First-principles data

Crystal & Symmetry & Theory & 400–700 nm absorption cross section per volume of a sphere in water in the small-particle limit [μm²/μm³] & 700–1350 nm absorption cross section per volume of a sphere in water in the small-particle limit [μm²/μm³] \\
\hline
TiTa4Ir5 & P4/mmm & DFT (r2SCAN) & 8.0 & 7.8 \\
MgRhPd$_2$B & P4/mmm, tetragonal & DFT (r2SCAN) & 16 & 3.3 \\
TiCu$_6$Be$_6$ & Immm, orthorhombic & DFT (r2SCAN) & 18 & 3.9 \\
TiFe$_2$Al$_5$ & I4/mmm, tetragonal & DFT (r2SCAN) & 13 & 4.4 \\
BaPtAsO$_6$ & P312, trigonal & DFT (r2SCAN) & 4.9 & 2.7 \\
Sc$_4$GeSe$_3$ & Cmmm, orthorhombic & DFT (r2SCAN) & 18 & 15 \\
NbWRhIr & I$\bar{4}$m2, tetragonal & DFT (r2SCAN) & 8.4 & 5.3 \\
Ni$_3$Pt$_3$Al$_2$ & Pmmm, orthorhombic & DFT (r2SCAN) & 13 & 3.3 \\